At the r2SCAN level, GaHf2Ge3 (No. 38) shows an elastic constant (C44) of 87.7 GPa, an elastic constant (C55) of 81.1 GPa and an elastic constant (C66) of 120 GPa.